Relaxed structures from a DFT study of C on Si's site next to a vacancy of Si in SiC (P63mc)

They can include metastable forms and reference structures, such as a clean host or a free molecule. Learned potentials proposed many of the starting structures, and made any amorphous part.

A periodic cell (C201Si198), relaxed in DD-r2SCAN (15.1% exact exchange):
399
Lattice="15.3472 0 0 -7.6736 13.291 0 0 0 20.0951" pbc="T T T"
Si -0.001 0 0.002
Si 9.206 0 -0.001
Si 12.276 0 0.001
Si 10.739 2.658 -0.002
Si 13.81 2.658 0.002
Si -0.001 5.317 0
Si 12.275 5.316 -0.001
Si -1.536 7.975 0
Si 1.534 7.974 -0.001
Si 4.603 7.973 -0.001
Si 7.671 7.973 -0.002
Si 10.741 7.974 -0.001
Si -3.07 10.633 0
Si -0.001 10.634 -0.001
Si 3.068 10.633 0
Si 6.137 10.632 0.001
Si 9.206 10.631 0.002
C 0.001 0.001 1.887
C 3.07 0.001 1.883
C 6.139 0.001 1.881
C 9.207 0.001 1.885
C 12.278 0.001 1.886
C -1.534 2.659 1.887
C 1.535 2.659 1.883
C 4.604 2.659 1.88
C 7.673 2.659 1.88
C 10.742 2.659 1.883
C -3.07 5.317 1.884
C 0.001 5.317 1.884
C 3.069 5.317 1.881
C 6.139 5.317 1.88
C 9.207 5.316 1.881
C -4.604 7.975 1.884
C -1.534 7.975 1.884
C 1.535 7.975 1.884
C 4.604 7.974 1.885
C 7.673 7.974 1.884
C -6.139 10.634 1.887
C -3.069 10.634 1.884
C 0 10.634 1.884
C 3.069 10.633 1.885
C 6.139 10.633 1.886
Si 0.002 1.774 2.516
Si 3.069 1.773 2.51
Si 6.14 1.772 2.508
Si 9.207 1.774 2.513
Si 12.278 1.773 2.514
Si -1.534 4.431 2.513
Si 1.536 4.431 2.513
Si 4.604 4.432 2.508
Si 7.673 4.431 2.511
Si 10.743 4.431 2.511
Si -3.069 7.089 2.512
Si 0 7.089 2.513
Si 3.07 7.087 2.514
Si 6.139 7.088 2.513
Si 9.208 7.089 2.511
Si -4.604 9.748 2.513
Si -1.534 9.748 2.513
Si 1.535 9.747 2.513
Si 4.604 9.747 2.513
Si 7.674 9.747 2.514
Si -6.137 12.407 2.516
Si -3.069 12.407 2.513
Si -0.001 12.407 2.514
Si 3.069 12.406 2.513
Si 6.14 12.406 2.515
C 0.006 1.776 4.409
C 3.072 1.774 4.399
C 6.142 1.774 4.398
C 9.208 1.775 4.405
C 12.28 1.775 4.405
C -1.532 4.432 4.403
C 1.538 4.432 4.405
C 4.606 4.433 4.398
C 7.674 4.432 4.402
C 10.745 4.432 4.401
C -3.068 7.09 4.402
C 0.002 7.09 4.403
C 3.071 7.087 4.407
C 6.141 7.088 4.405
C 9.21 7.09 4.401
C -4.602 9.749 4.403
C -1.533 9.749 4.403
C 1.536 9.748 4.405
C 4.606 9.748 4.404
C 7.677 9.749 4.405
C -6.133 12.409 4.409
C -3.067 12.408 4.405
C -0.001 12.409 4.407
C 3.071 12.407 4.404
C 6.143 12.408 4.405
Si 0.005 0.004 5.028
Si 3.077 0.007 5.032
Si 6.137 0.006 5.03
Si 9.209 0.003 5.025
Si 12.28 0.002 5.025
Si -1.53 2.661 5.027
Si 1.544 2.662 5.032
Si 4.607 2.661 5.009
Si 7.672 2.661 5.027
Si 10.744 2.661 5.025
Si -3.067 5.318 5.023
Si 0.003 5.318 5.024
Si 3.073 5.312 5.03
Si 6.14 5.314 5.027
Si 9.21 5.318 5.022
Si -4.602 7.976 5.023
Si -1.533 7.976 5.024
Si 1.536 7.975 5.026
Si 4.606 7.975 5.025
Si 7.676 7.976 5.025
Si -6.135 10.636 5.027
Si -3.067 10.635 5.024
Si 0 10.635 5.026
Si 3.071 10.634 5.024
Si 6.142 10.635 5.025
C 0.007 0.005 6.913
C 3.084 0.015 6.923
C 6.134 0.013 6.921
C 9.211 0.003 6.909
C 12.282 0.003 6.91
C -1.526 2.662 6.912
C 1.554 2.664 6.923
C 4.611 2.663 6.879
C 7.668 2.663 6.915
C 10.745 2.662 6.91
C -3.066 5.319 6.907
C 0.005 5.318 6.906
C 3.078 5.307 6.921
C 6.139 5.311 6.915
C 9.211 5.318 6.905
C -4.601 7.977 6.907
C -1.532 7.977 6.908
C 1.538 7.973 6.911
C 4.607 7.976 6.909
C 7.677 7.975 6.91
C -6.132 10.64 6.912
C -3.066 10.638 6.907
C 0 10.637 6.911
C 3.072 10.635 6.909
C 6.143 10.636 6.91
Si 1.542 0.891 7.545
Si 7.677 0.889 7.539
Si 10.746 0.889 7.537
Si 13.819 0.89 7.54
Si 0.016 3.547 7.538
Si 6.116 3.532 7.546
Si 9.205 3.548 7.534
Si 12.283 3.547 7.537
Si -1.53 6.204 7.536
Si 1.542 6.196 7.537
Si 4.608 6.205 7.539
Si 7.674 6.199 7.534
Si 10.745 6.204 7.535
Si -3.067 8.865 7.536
Si 0.002 8.862 7.537
Si 3.072 8.862 7.536
Si 6.142 8.863 7.537
Si 9.213 8.865 7.537
Si -4.594 11.532 7.538
Si -1.537 11.53 7.537
Si 1.537 11.522 7.536
Si 4.608 11.522 7.537
Si 7.679 11.524 7.54
Si 4.611 0.932 7.562
Si 3.112 3.529 7.562
C 1.54 0.89 9.433
C 7.682 0.887 9.427
C 10.746 0.888 9.426
C 13.82 0.889 9.43
C 0.045 3.545 9.427
C 9.181 3.545 9.422
C 12.285 3.545 9.427
C -1.527 6.202 9.426
C 1.557 6.175 9.425
C 4.608 6.21 9.427
C 7.66 6.18 9.422
C 10.743 6.203 9.425
C -3.067 8.869 9.426
C 0.003 8.863 9.427
C 3.072 8.862 9.426
C 6.142 8.863 9.426
C 9.212 8.867 9.427
C 1.536 11.522 9.426
C 4.607 11.522 9.427
C 7.679 11.526 9.43
C -4.582 11.559 9.427
C -1.548 11.553 9.425
C 4.618 1.099 9.484
C 3.26 3.451 9.484
C 5.997 3.463 9.459
Si 9.212 0.002 10.047
Si 12.282 0.004 10.048
Si 6.128 0.051 10.049
Si 7.634 2.65 10.045
Si -1.512 2.66 10.049
C 4.632 2.675 10.021
Si 10.736 2.66 10.044
Si -3.066 5.318 10.047
Si 0.012 5.314 10.05
Si 3.108 5.283 10.049
Si 6.111 5.288 10.045
Si 9.204 5.315 10.045
Si -4.602 7.978 10.047
Si -1.533 7.977 10.047
Si 1.544 7.966 10.046
Si 4.607 7.978 10.047
Si 7.671 7.969 10.044
Si -3.066 10.646 10.05
Si -0.004 10.647 10.046
Si 3.071 10.634 10.047
Si 6.144 10.636 10.048
Si -6.127 10.652 10.049
Si 0.008 0.005 10.055
Si 3.097 0.079 10.056
Si 1.616 2.644 10.056
C 4.767 2.753 11.579
C 9.211 -0.001 11.929
C 12.277 0 11.932
C 15.345 -0.001 11.938
C 7.677 2.656 11.922
C 10.74 2.66 11.927
C 13.807 2.66 11.933
C 1.393 2.752 11.886
C -3.071 5.317 11.931
C -0.006 5.331 11.933
C 3.062 5.327 11.925
C 6.138 5.322 11.922
C 9.206 5.316 11.927
C -4.605 7.974 11.931
C -1.535 7.975 11.93
C 1.535 7.976 11.93
C 4.604 7.978 11.929
C 7.673 7.972 11.927
C -3.061 10.622 11.933
C 0.001 10.634 11.93
C 3.07 10.634 11.93
C 6.138 10.634 11.932
C 9.206 10.629 11.933
C -4.595 13.122 11.886
C -1.53 13.281 11.925
Si 6.114 1.763 12.488
Si 4.583 4.414 12.488
Si 7.669 4.428 12.549
Si -0.005 1.76 12.575
Si 9.207 1.77 12.555
Si 12.273 1.773 12.558
Si -1.535 4.432 12.56
Si 10.741 4.431 12.557
Si 1.536 4.451 12.57
Si -3.07 7.089 12.559
Si -0.002 7.095 12.56
Si 3.071 7.093 12.557
Si 6.136 7.089 12.555
Si 9.207 7.087 12.557
Si -4.603 9.747 12.56
Si -1.531 9.743 12.56
Si 1.535 9.748 12.556
Si 4.604 9.748 12.559
Si 7.671 9.743 12.558
Si -6.152 12.408 12.576
Si -3.051 12.397 12.57
Si 0.004 12.405 12.557
Si 3.07 12.405 12.559
Si 6.136 12.404 12.563
C 6.113 1.777 14.396
C 9.2 1.77 14.444
C 12.269 1.771 14.449
C 4.595 4.406 14.396
C 7.67 4.429 14.437
C 10.739 4.429 14.447
C -3.072 7.088 14.45
C 3.068 7.086 14.446
C 6.133 7.084 14.444
C 9.205 7.087 14.447
C 1.533 9.746 14.447
C 4.601 9.745 14.449
C 7.668 9.741 14.449
C -0.004 12.406 14.446
C 3.066 12.404 14.449
C -0.017 1.767 14.456
C -1.539 4.43 14.451
C 1.525 4.436 14.451
C -0.003 7.091 14.45
C -4.607 9.744 14.451
C -1.535 9.744 14.45
C -6.152 12.394 14.456
C -3.07 12.395 14.451
C 6.134 12.403 14.453
C 3.047 1.76 14.635
Si 4.604 2.659 15.048
Si 7.659 2.656 15.046
Si 6.129 5.306 15.046
Si 6.13 0.004 15.054
Si 9.204 0 15.068
Si 12.273 -0.001 15.072
Si 1.504 2.667 15.065
Si 10.735 2.657 15.068
Si 13.801 2.658 15.072
Si -0.007 5.32 15.072
Si 3.068 5.308 15.054
Si 9.203 5.314 15.065
Si 12.273 5.316 15.07
Si -1.537 7.974 15.072
Si 1.533 7.974 15.069
Si 4.601 7.972 15.068
Si 7.668 7.969 15.068
Si 10.74 7.972 15.07
Si -3.07 10.626 15.072
Si -0.002 10.633 15.069
Si 3.067 10.632 15.07
Si 6.135 10.63 15.072
Si 9.202 10.624 15.072
Si -4.613 13.262 15.065
Si 7.666 13.288 15.078
C 6.135 0.004 16.942
C 4.602 2.658 16.947
C 7.664 2.654 16.937
C 3.07 5.312 16.942
C 6.13 5.311 16.937
C 9.203 5.314 16.95
C 9.205 -0.001 16.952
C 12.274 -0.001 16.956
C 1.522 2.661 16.96
C 10.737 2.657 16.952
C 13.805 2.658 16.957
C -0.005 5.317 16.955
C 12.273 5.315 16.955
C -1.538 7.974 16.956
C 1.533 7.974 16.953
C 4.601 7.973 16.952
C 7.669 7.971 16.952
C 10.739 7.972 16.955
C -3.072 10.629 16.955
C -0.002 10.633 16.953
C 3.067 10.632 16.955
C 6.136 10.631 16.956
C 9.204 10.628 16.957
C -4.609 13.28 16.96
C 7.668 13.289 16.959
Si 1.531 0.885 17.582
Si 4.599 0.884 17.575
Si 7.669 0.886 17.576
Si 10.739 0.885 17.583
Si 13.808 0.886 17.586
Si -0.009 3.546 17.587
Si 3.065 3.542 17.575
Si 6.135 3.543 17.575
Si 9.201 3.541 17.575
Si 12.271 3.544 17.584
Si -1.539 6.202 17.584
Si 1.534 6.2 17.578
Si 4.601 6.2 17.576
Si 7.666 6.198 17.575
Si 10.738 6.2 17.582
Si -3.072 8.858 17.584
Si -0.002 8.86 17.583
Si 3.067 8.86 17.583
Si 6.135 8.859 17.583
Si 9.204 8.857 17.584
Si -4.608 11.511 17.587
Si -1.538 11.52 17.577
Si 1.532 11.519 17.583
Si 4.601 11.518 17.584
Si 7.67 11.516 17.586
C 1.533 0.886 19.474
C 4.602 0.886 19.468
C 7.671 0.886 19.468
C 10.741 0.885 19.473
C 13.811 0.886 19.476
C -0.004 3.545 19.476
C 3.067 3.544 19.468
C 6.137 3.544 19.467
C 9.204 3.542 19.467
C 12.274 3.544 19.474
C -1.537 6.202 19.474
C 1.534 6.201 19.47
C 4.602 6.201 19.468
C 7.669 6.201 19.467
C 10.74 6.201 19.472
C -3.071 8.86 19.474
C -0.001 8.861 19.473
C 3.068 8.86 19.473
C 6.137 8.86 19.473
C 9.206 8.859 19.474
C -4.606 11.516 19.476
C -1.536 11.52 19.47
C 1.533 11.519 19.473
C 4.603 11.519 19.475
C 7.672 11.518 19.476
Si 3.068 -0.001 20.093
Si 6.137 0 20.091
Si 1.533 2.658 20.093
Si 4.602 2.658 20.09
Si 7.671 2.658 20.091
Si 3.068 5.315 20.091
Si 6.137 5.315 20.091
Si 9.205 5.315 20.09

A periodic cell (C201Si198, charge -1, net moment 3 μB), relaxed in DD-r2SCAN (15.1% exact exchange):
399
Lattice="15.3472 0 0 -7.6736 13.291 0 0 0 20.0951" pbc="T T T"
Si 0 0.002 -0.001
Si 3.069 0.003 0.001
Si 6.139 0.001 0.002
Si 9.209 0.001 0.003
Si 12.279 0.004 0.004
Si 4.603 2.659 0.002
Si 7.674 2.659 0.002
Si 10.747 2.658 0.004
Si -3.068 5.316 -0.001
Si 6.139 5.317 -0.001
Si 9.209 5.317 0.001
Si -4.603 7.975 0
Si -1.532 7.974 0.001
Si 1.534 7.974 0.002
Si 4.604 7.975 -0.001
Si 7.674 7.975 0
Si -6.139 10.634 0
Si -3.068 10.634 0.001
Si 0.001 10.633 0.002
Si 3.07 10.634 0.002
Si 6.139 10.634 0.001
C 0.002 0.002 1.883
C 3.07 0.005 1.888
C 6.14 0.002 1.886
C 9.211 0.002 1.888
C 12.282 0.007 1.892
C -1.53 2.661 1.881
C 1.535 2.661 1.88
C 4.603 2.659 1.888
C 7.676 2.659 1.887
C 10.751 2.659 1.892
C -3.067 5.318 1.883
C 0.002 5.316 1.88
C 3.072 5.318 1.881
C 6.141 5.318 1.883
C 9.211 5.318 1.885
C -4.602 7.976 1.884
C -1.53 7.974 1.888
C 1.534 7.974 1.888
C 4.606 7.977 1.883
C 7.676 7.976 1.884
C -6.137 10.635 1.884
C -3.067 10.634 1.885
C 0.002 10.634 1.886
C 3.071 10.635 1.887
C 6.141 10.635 1.885
Si 0.002 1.776 2.513
Si 3.064 1.779 2.522
Si 6.14 1.774 2.517
Si 9.214 1.775 2.519
Si 12.292 1.781 2.53
Si -1.531 4.431 2.513
Si 1.537 4.432 2.509
Si 4.606 4.432 2.513
Si 7.677 4.432 2.515
Si 10.747 4.432 2.517
Si -3.067 7.089 2.514
Si 0.002 7.081 2.522
Si 3.072 7.09 2.513
Si 6.141 7.09 2.513
Si 9.211 7.09 2.514
Si -4.602 9.748 2.514
Si -1.532 9.746 2.516
Si 1.537 9.747 2.517
Si 4.607 9.749 2.515
Si 7.675 9.749 2.514
Si -6.138 12.407 2.514
Si -3.069 12.408 2.516
Si 0.003 12.407 2.517
Si 3.074 12.409 2.519
Si 6.142 12.408 2.517
C 0.006 1.776 4.397
C 3.057 1.785 4.422
C 6.14 1.776 4.407
C 9.219 1.777 4.408
C 12.308 1.79 4.431
C -1.529 4.434 4.397
C 1.541 4.434 4.392
C 4.608 4.434 4.401
C 7.678 4.433 4.404
C 10.749 4.433 4.404
C -3.066 7.09 4.401
C 0.004 7.072 4.422
C 3.074 7.091 4.401
C 6.142 7.091 4.403
C 9.211 7.09 4.404
C -4.602 9.748 4.403
C -1.531 9.744 4.406
C 1.538 9.746 4.407
C 7.676 9.749 4.403
C 4.608 9.75 4.404
C -6.137 12.408 4.401
C -3.07 12.41 4.406
C 0.004 12.408 4.406
C 3.079 12.413 4.408
C 6.144 12.409 4.404
Si 0.004 0.006 5.026
Si 3.065 0.009 5.028
Si 6.141 0.003 5.028
Si 9.216 0.005 5.031
Si 12.291 0.014 5.037
Si 1.511 2.679 5.045
Si 4.6 2.663 5.028
Si 7.68 2.661 5.028
Si 10.761 2.663 5.037
Si -3.062 5.317 5.026
Si 0.006 5.286 5.045
Si 3.073 5.319 5.022
Si 6.143 5.318 5.025
Si 9.215 5.317 5.028
Si -4.6 7.975 5.026
Si -1.53 7.967 5.028
Si 1.537 7.969 5.028
Si 4.608 7.978 5.025
Si 7.677 7.977 5.026
Si -6.137 10.637 5.026
Si -3.067 10.634 5.026
Si 0.003 10.633 5.028
Si 3.075 10.638 5.028
Si 6.143 10.639 5.028
Si -1.49 2.685 5.068
C 0.005 0.006 6.9
C 3.053 0.03 6.908
C 6.138 0.004 6.91
C 9.217 0.005 6.912
C 12.305 0.038 6.911
C 4.579 2.664 6.908
C 7.681 2.661 6.91
C 10.789 2.663 6.911
C 1.392 2.757 6.945
C 0.014 5.143 6.945
C -3.062 5.318 6.9
C 3.078 5.322 6.902
C 6.143 5.318 6.907
C 9.217 5.316 6.911
C -1.517 7.946 6.908
C -4.6 7.974 6.907
C 1.527 7.951 6.908
C 4.608 7.977 6.907
C 7.677 7.977 6.909
C -6.137 10.638 6.907
C -3.068 10.634 6.908
C 0.003 10.63 6.91
C 3.076 10.639 6.91
C 6.143 10.641 6.911
C -1.344 2.769 6.989
Si 1.497 0.926 7.537
Si 4.597 0.894 7.536
Si 7.678 0.889 7.539
Si 10.762 0.897 7.544
Si 6.134 3.547 7.537
Si 9.235 3.544 7.546
C 0.05 3.573 7.51
Si 3.029 3.561 7.539
Si -1.52 6.15 7.537
Si 1.529 6.16 7.539
Si 4.608 6.205 7.536
Si 7.68 6.202 7.538
Si 10.755 6.199 7.543
Si -3.062 8.85 7.536
Si 0.003 8.852 7.536
Si 3.069 8.856 7.537
Si 6.141 8.867 7.538
Si 9.213 8.864 7.537
Si -4.61 11.531 7.536
Si -1.533 11.52 7.537
Si 1.539 11.522 7.539
Si 4.617 11.543 7.546
Si 7.676 11.532 7.543
Si 13.861 0.945 7.574
Si 12.352 3.557 7.575
C 0.182 3.649 9.075
C 13.817 0.739 9.393
C 1.534 0.875 9.417
C 4.604 0.886 9.425
C 7.671 0.885 9.428
C 10.738 0.884 9.43
C 3.077 3.544 9.421
C 6.137 3.544 9.425
C 9.2 3.539 9.432
C 12.152 3.622 9.393
C -1.545 6.208 9.417
C 1.538 6.21 9.421
C 4.603 6.202 9.425
C 7.674 6.202 9.427
C 10.741 6.215 9.43
C -3.069 8.863 9.424
C -0.001 8.861 9.425
C 3.068 8.859 9.425
C 6.139 8.862 9.427
C 9.209 8.861 9.426
C -4.603 11.519 9.424
C -1.535 11.519 9.426
C 1.532 11.518 9.428
C 4.595 11.515 9.432
C 7.683 11.512 9.43
Si 3.066 0.001 10.04
Si 6.137 0.001 10.045
Si 9.209 0.001 10.047
Si 1.5 2.654 9.971
Si 4.602 2.659 10.041
Si 7.671 2.658 10.046
Si -0.021 5.29 9.971
Si 3.064 5.314 10.042
Si 6.138 5.316 10.045
Si 9.213 5.313 10.046
Si -4.605 7.977 10.047
Si -1.536 7.971 10.04
Si 1.534 7.973 10.041
Si 4.603 7.975 10.045
Si 7.674 7.975 10.045
Si -6.138 10.632 10.047
Si -3.07 10.633 10.044
Si -0.001 10.632 10.045
Si 3.068 10.631 10.046
Si 6.138 10.639 10.046
Si -0.003 0.01 10.058
Si 12.281 0.016 10.056
Si 10.758 2.653 10.056
Si -3.063 5.31 10.058
C 3.064 -0.001 11.925
C 6.135 -0.001 11.93
C 1.508 2.664 11.877
C 4.597 2.658 11.926
C 7.666 2.656 11.932
C 10.731 2.654 11.938
C -0.009 5.291 11.877
C 3.065 5.314 11.926
C 6.136 5.315 11.93
C 9.206 5.315 11.932
C 12.271 5.323 11.937
C -4.606 7.976 11.933
C -1.538 7.971 11.925
C 1.531 7.969 11.926
C 4.601 7.973 11.93
C 7.672 7.974 11.931
C -6.139 10.631 11.933
C -3.072 10.632 11.93
C -0.003 10.63 11.93
C 3.063 10.628 11.932
C 6.136 10.632 11.932
C 1.529 13.288 11.933
C 4.594 13.283 11.938
C 7.675 13.282 11.937
C 13.795 2.649 12.072
Si -0.018 1.773 12.528
Si 3.049 1.778 12.531
Si 12.271 1.769 12.546
Si -1.543 4.415 12.528
Si 1.52 4.422 12.53
Si -0.005 7.069 12.531
Si 6.131 1.772 12.557
Si 9.203 1.771 12.56
Si 4.598 4.429 12.553
Si 7.671 4.429 12.557
Si 10.743 4.425 12.557
Si -3.073 7.086 12.558
Si 3.065 7.085 12.553
Si 6.137 7.088 12.557
Si 9.207 7.087 12.558
Si -4.606 9.746 12.559
Si -1.537 9.743 12.555
Si 1.53 9.741 12.557
Si 4.601 9.746 12.557
Si 7.671 9.747 12.558
Si -6.143 12.404 12.558
Si -3.074 12.406 12.555
Si -0.003 12.403 12.558
Si 3.066 12.402 12.56
Si 6.134 12.408 12.557
C 0.005 1.766 14.444
C 3.061 1.775 14.432
C 6.133 1.771 14.449
C -1.538 4.439 14.444
C 1.528 4.427 14.432
C 4.601 4.43 14.445
C 7.671 4.429 14.45
C -3.073 7.09 14.45
C -0.003 7.08 14.432
C 3.067 7.087 14.445
C 6.137 7.088 14.449
C -1.537 9.745 14.448
C 1.531 9.743 14.449
C 4.601 9.745 14.45
C -6.14 12.401 14.45
C -3.073 12.405 14.448
C 9.2 1.77 14.453
C 12.262 1.764 14.457
C 10.74 4.428 14.451
C 9.206 7.088 14.45
C -4.606 9.746 14.451
C 7.671 9.746 14.45
C -0.004 12.403 14.45
C 3.063 12.4 14.453
C 6.135 12.404 14.451
Si 13.808 2.656 15.046
Si -0.001 0.002 15.065
Si 3.065 0.002 15.062
Si 6.135 -0.001 15.069
Si 12.272 -0.001 15.071
Si 1.527 2.656 15.059
Si 4.596 2.657 15.061
Si 7.669 2.657 15.07
Si 10.739 2.654 15.071
Si -3.069 5.315 15.065
Si -0.006 5.312 15.059
Si 3.062 5.313 15.06
Si 6.136 5.315 15.067
Si 9.208 5.314 15.069
Si -1.535 7.97 15.062
Si 1.53 7.969 15.061
Si 4.601 7.973 15.067
Si 7.672 7.974 15.069
Si 10.742 7.974 15.069
Si -3.071 10.632 15.068
Si -0.003 10.631 15.069
Si 3.066 10.63 15.07
Si 6.136 10.634 15.069
Si 9.207 10.633 15.069
Si 1.531 13.289 15.071
C 1.534 2.659 16.949
C 4.601 2.657 16.95
C 13.811 2.658 16.946
C 0 5.316 16.949
C 3.067 5.315 16.949
C 1.532 7.973 16.95
C 3.068 0.002 16.951
C 6.137 0 16.955
C 9.206 -0.001 16.957
C 15.346 -0.001 16.954
C 7.671 2.658 16.957
C 10.739 2.658 16.958
C 6.137 5.316 16.954
C 9.206 5.316 16.956
C 12.276 5.316 16.954
C -4.605 7.974 16.956
C -1.534 7.973 16.951
C 4.602 7.974 16.954
C 7.672 7.974 16.955
C -6.14 10.633 16.956
C -3.07 10.633 16.955
C -0.001 10.632 16.955
C 3.068 10.631 16.957
C 6.137 10.632 16.956
C 4.602 13.288 16.958
Si 1.532 0.887 17.579
Si 4.602 0.887 17.581
Si 7.672 0.886 17.584
Si 10.742 0.886 17.585
Si 13.811 0.888 17.579
Si -0.003 3.543 17.575
Si 3.067 3.544 17.579
Si 6.136 3.543 17.582
Si 9.207 3.544 17.585
Si 12.278 3.543 17.579
Si -1.535 6.2 17.579
Si 1.533 6.201 17.579
Si 4.602 6.201 17.579
Si 7.672 6.202 17.582
Si 10.743 6.201 17.582
Si -3.069 8.86 17.581
Si -0.001 8.859 17.581
Si 3.067 8.859 17.582
Si 6.137 8.861 17.582
Si 9.208 8.861 17.583
Si -4.605 11.521 17.581
Si -1.535 11.519 17.583
Si 1.534 11.518 17.584
Si 4.603 11.519 17.585
Si 7.672 11.52 17.582
C 1.535 0.887 19.471
C 4.604 0.887 19.474
C 7.674 0.886 19.476
C 10.743 0.887 19.477
C 13.813 0.887 19.472
C 0 3.545 19.469
C 3.07 3.545 19.471
C 6.138 3.544 19.475
C 9.209 3.544 19.478
C 12.279 3.545 19.472
C -1.534 6.203 19.471
C 1.535 6.203 19.471
C 4.604 6.203 19.471
C 7.674 6.203 19.474
C 10.743 6.203 19.474
C -3.067 8.861 19.474
C 0.001 8.861 19.474
C 3.068 8.861 19.475
C 6.139 8.861 19.474
C 9.209 8.861 19.474
C -4.603 11.521 19.474
C -1.534 11.52 19.475
C 1.535 11.52 19.476
C 4.604 11.52 19.478
C 7.674 11.52 19.474
Si -1.534 2.659 20.093
Si 1.535 2.659 20.091
Si 0.001 5.316 20.091
Si 3.07 5.317 20.092
